DFT results

r2SCAN meta-GGA gives CaHfN₂ [R-3m] a frequency of the most intense Raman mode of 633 cm-1, an area fraction of the most intense Raman line in per cent of 77, a scattering efficiency of the most intense Raman band of 570 ×10⁻⁹ per cm per sr, a total Raman efficiency S_tot of 740 ×10⁻⁹ per cm per sr and a mean optical dielectric constant of 8.10.